Computed values

When a tin-on-sulfur antisite (Sn_{S}) in orthorhombic La2SnS5 [Pbam, No. 55] (Wyckoff position 4g (0.19, 0.07, 0), chemical potential limit giving the lowest defect formation energy) is calculated with r2SCAN with HSE06 band edges (remark: further charges may be stable), the formation energy at the VBM for charge state +4 is 0.34 eV, the formation energy at the VBM for charge state +3 is 0.49 eV, the formation energy at the VBM for charge state +2 is 0.83 eV, the formation energy at the VBM for charge state +1 is 1.40 eV, the formation energy at the VBM for charge state 0 is 1.96 eV and the formation energy at the VBM for charge state -1 is 3.18 eV.
When tetragonal CuTe (copper(II) telluride) [P4/nmm, No. 129] is calculated with r2SCAN+rVV10, the nearest-neighbour bond length d(Cu–Te) is 2.58 Å.